formula  symmetry  system  functional  remark  WF [eV]
ZrGa$_{2}$Al$_{3}$(001)  C2/c, No. 15  3.9 Å film  r2SCAN+SOC  -  4.49
Sc$_{2}$RhGeSi(001)  C2/m, No. 12  8.4 Å film  PBEsol  -  3.63
SrMg$_{2}$Ir$_{2}$(100)  I4/mmm, No. 139  13.1 Å film  LDA  -  3.93
BaRh$_{2}$GeP  -  (100) film, about 8 Å thick, with Ru for the outermost Rh  r2SCAN  -  4.02
LaRuIrGa$_{2}$(100)  I-4m2, No. 119  4.4 Å film  vdW-DF-cx  -  3.74
LaPt$_{4}$CuGa$_{2}$(11-20)  R-3m, No. 166  10.6 Å film  PBEsol  -  4.54
Y$_{2}$Rh$_{2}$Zn(010)  Immm, No. 71  11.6 Å film  HSE03  -  3.36
Ru$_{2}$CuAl$_{3}$(100)  P4/nmm, No. 129  10.6 Å film  r2SCAN+SOC  -  4.88
MgRuGa(110)  I4mm, No. 107  13.5 Å film  PBEsol  -  4.25
ScGeTe(100)  P4/nmm, No. 129  13.4 Å film  r2SCAN  -  4.55
IrNi$_{5}$(010)  Amm2, No. 38  7.6 Å film  v2-sregTM  -  4.61
AgCu  P4/nmm  (100) surface, 4.3 Å film  vdW-DF-C09  -  4.13
PdNi$_{2}$Sn$_{4}$(110)  C2/m, No. 12  7.8 Å film  r2SCAN+SOC  -  4.62
CuGe(11-20)  P6$_{3}$/mmc, No. 194  11.3 Å film  mBEEF  -  4.75
FeNi2  Cmcm  (001) surface, 7.0 Å film  HSE06  doubtful: the cells may be in different spin or electronic states, so their differences needn't come from the stated change  4.27
MoSi2-type Au$_{2}$Al(101)  -  6.2 Å film  r2SCAN  -  4.60
SrLaZn$_{2}$Si$_{2}$  -  (11-20) film, about 8 Å thick (on the ordered crystal's own axes), with Y for the outermost La  PBEsol  -  3.56
UAsS(100)  P4/nmm, No. 129  9.5 Å film  PBEsol  -  3.73
V2WFe  Fm-3m  (110) surface, 4.2 Å film  LDA  -  4.35
La$_{2}$Ir$_{2}$Ni(100)  Immm, No. 71  8.5 Å film  MS0  -  2.58
AgAuPdSn  P3m1  (11-20) surface, 9.2 Å film  TM  -  4.45
TaPtAl  F-43m  (110) surface, 10.6 Å film  PBEsol  doubtful  4.38
MgZr3Pt2PdAl2  Amm2  (010) surface, 12.4 Å film  BEEF-vdW  -  4.10
ZrCu$_{2}$In  -  (110) film, about 9 Å thick, with Ag for the outermost Cu  HSE06  doubtful: this k-mesh is coarse for a metal  4.70